Calculated properties

* ZrCuGa (Pnma, No. 62), Mn_Cu, site fraction 1/8: HSE (remark: doubtful) substitution energy 0.3 eV
* NiCu₆Zn (P4/mmm, No. 123), Hᵢ[0], pure-element reservoirs, 32-atom supercell: r²SCAN ΔEf 0.3 eV